Compound, Symmetry, System, Functional, Remark, Result
Mg2RuIn, P63/mmc, -, DFT-PBEsol, -, elastic tensor component C33 140.5 GPa; elastic tensor component C44 27.98 GPa; isotropic Poisson ratio (VRH) 0.338; longitudinal sound speed in the polycrystalline material 4.702 km s⁻¹; polycrystalline shear wave velocity 2.325 km s⁻¹; Debye temperature from elastic wave velocities 290.8 K
InCrO3 (indium chromium oxide), Pnma, -, DFT-r2SCAN, not the ground state, E_form -2.1 eV/atom
ZnCdW2Se8 (zinc cadmium tungsten selenide), P2, -, MS-PBEl, -, 589 nm reflectivity 52.55 %; index of refraction at 589 nm 2.279; extinction coefficient k at 589 nm 2.909; index of refraction at 193 nm 1.923; extinction coefficient k at 193 nm 1.586
Ga6AlSb7 (gallium aluminum antimonide), R3, "V(Sb)^{0} center (site 3 of 3), 28-site supercell", DFT-PBEsol, -, computed energy of the lowest unoccupied state relative to the highest occupied state 0.000 eV
FeGaGe (iron gallium germanide), Fddd, "(010)-oriented surface, 4.3 Å thick film", DFT-r2SCAN, -, net spin moment 0.9 Bohr magnetons per atom
NiMnCuGeO6, R3, -, DFT-r2SCAN, not the ground state; doubtful, excess enthalpy over a mechanical mixture of R3 CuNi2GeO6 and R3 CuMn2GeO6 -62.04 meV/atom
Ga4AlAsSb4, Cm, -, MS-PBEl, -, DOS near EF (about ±0.4 eV) 0.046 states/eV per atom
SnSi3C, Cm, -, r2SCAN-L, doubtful: it includes the strain energy of another functional's geometry, E_form 0.4 eV/atom
Al5P3Sb2, Imm2, -, evGW0@r2SCAN, -, computed band gap 1.2 eV
Rb3As2 (rubidium arsenide), C2/c, "(110)-oriented surface, 18.9 Å thick film", HISS, -, work function 1.9 eV
Y-Au-Zn compound Y2AuZn5, P2_1/m, -, DFT-HSE06, -, DOS near EF (about ±0.4 eV) 0.452 states/eV per atom
CoSeBr, P-1, "S(Se) center, 1-in-12 replacement", r2SCANh, -, computed largest Eg near the Fermi energy 1.755 eV; computed energy of the lowest unoccupied state relative to the highest occupied state 1.755 eV
V2GaC, P63/mmc, "Cu substituting for Ga, 1 in 8", DFT-PBEsol, -, DOS near EF (about ±0.4 eV) 0.563 states/eV per atom
ZrTi3C2 (zirconium titanium carbide), P-3m1, "V(Ti)^{0} center, 36-site supercell", DFT-r2SCAN, "doubtful: the average over energy may be far from the value at the Fermi level itself, and can even change the other way", DOS near EF (about ±0.4 eV) 0.762 states/eV per atom
TaW3S5Te3, Pm, "neutral Ta-on-Te antisite (site 2 of 3), 24-atom cell", DFT-HSE06, -, DOS near EF (about ±0.4 eV) 0.122 states/eV per atom
CsYIn2Cl6 (cesium yttrium indium chloride), R3, "Zn(In) center (site 2 of 2), 1-in-6 replacement", DFT-r2SCAN, -, total spin moment per cell 1 μ_B; largest single-site spin moment (m_max) 0.352 μ_B